compound  case  functional  remark  absolute height of the 1st of 2 peaks in the oxygen K-edge absorption spectrum [Mb]  O K-edge XAS peak cross-section (peak 2 of 2) [Mb]
amorphous Ga-Zn oxide (Ga:Zn = 1:1)  O atom (neighbours Zn at 1.87 Å (which has 4 O), Zn at 1.99 Å (4 O), Zn at 2.00 Å (4 O), Zn at 2.28 Å (5 O)), defect-free, quenched sample 4, 1 eV broadening, energy scale calibrated to ZnO's measured peak  LAK with a full core hole on r²SCAN geometries  not checked against measurements; a learned potential made the glass  0.95  0.98
amorphous oxide with a metal composition of In:Ga:Zn = 1:4:1  O atom (neighbours Ga at 1.81 Å (which has 4 O), Ga at 1.94 Å (6 O), Ga at 1.98 Å (5 O)), defect-free, quenched sample 1, 1 eV broadening, energy scale calibrated to ZnO's measured peak  r²SCAN with half a core hole  not checked against measurements; a learned potential made the glass  1.10  1.06
amorphous oxide with a metal composition of In:Ga:Zn = 2:3:1  O atom (of a hydroxyl; neighbours Ga at 1.91 Å (which has 4 O), Ga at 1.98 Å (5 O), In at 2.50 Å (6 O); H at 0.983 Å; 0.98 Å from the defect) at interstitial H (charge +1; as a hydroxyl; nearest metals Ga at 2.4 Å, Ga at 2.5 Å, Ga at 2.8 Å, Ga at 2.8 Å and In at 3.2 Å), 1 eV broadening, energy scale calibrated to ZnO's measured peak  LAK with a full core hole on r²SCAN geometries  not checked against measurements; a learned potential made the glass  1.37  1.31